crystal	symmetry	case	method	result
Ba2CdBi2	Cmc21	-	sX-LDA	computed band gap 0.19 eV
Ti4SiC3	No. 194	lattice parameters set to Ti4GaC3 values	r²SCAN	mean distance to the nearest neighbour 2.204 Å; mean distance from the Si site to its 12 nearest neighbours 2.921 Å
C4H6N2S2Ge	No. 59	lattice parameters set to C4H6N2S2Sn values	HSE06+D3	computed smallest direct gap 4.567 eV
Sn2GeSi	No. 122	-	r²SCAN	volume 27.9 Å³/atom